Task: estimate the HISS result for an Ir-on-Hf substitution in monoclinic HfO2 (P2_1/c) (total spin moment of 1 μB in the -2 charge state and 0 μB in the -3 charge state) (remark: one charge is never the lowest (negative U); such values missed their lab check).
Answer: relaxation energy (charge -2, from the geometry of charge -3) 1.02 eV, Huang Rhys factor (charge -2, from the geometry of charge -3) 36, effective phonon energy (charge -2, along the -2/-3 configuration coordinate) 22 meV, relaxation energy (charge -3, from the geometry of charge -2) 1.18 eV, Huang Rhys factor (charge -3, from the geometry of charge -2) 37 and effective phonon energy (charge -3, along the -2/-3 configuration coordinate) 27 meV